## otherwise H-covered Si(110), reaction H2O(g) → OH* + H* (dissociative adsorption) at two bonded surface atoms (bare Si and bare Si), 1.25 nm² cell
transition-state theory on HSE06-D3(BJ)//r2SCAN+rVV10 with a ωB97M-V cluster correction results
remark: r2SCAN+rVV10 missed its lab check on barriers
log10 of the rate constant of crossing the barrier in s⁻¹ (from the adsorbed state, 800 °C): 10.0
log10 of the rate constant of crossing the barrier in s⁻¹ (from the adsorbed state, 1000 °C): 10.5

## α-cristobalite SiO2(101) with single silanols (one OH per surface Si) at 4.9 per nm², reaction O-MoOCl3* + H2O → O-MoCl3(OH)2* (addition across a double bond; following O-H* + MoOCl4 → O-MoOCl3* + HCl; the grafted Mo is bonded to one O of the surface), 1.63 nm² cell
transition-state theory on rev-vdW-DF2//r2SCAN+rVV10 results
remark: not checked against measurements; a higher saddle may lie on the way
log10 of the rate constant of crossing the barrier in s⁻¹ (from the adsorbed state, 300 °C): 0.2
log10 of the rate constant of crossing the barrier in s⁻¹ (from the adsorbed state, 400 °C): 2.0

## H-covered pseudomorphic Si0.5Ge0.5(001)-2×1 with the in-plane lattice of Si, film strain −2.0%, reaction Si2H6(g) + H* → SiH3* + SiH4(g) (exchange with a surface group; the molecule's Si atom gives one of its own H atoms to the leaving group, and takes the surface's) at a surface Si atom, 2.36 nm² cell
transition-state theory on r2SCAN+rVV10 results
remark: not checked against measurements; one random arrangement of the alloy
log10 of the rate constant of crossing the barrier in s⁻¹ (from the adsorbed state, 800 °C): 4.1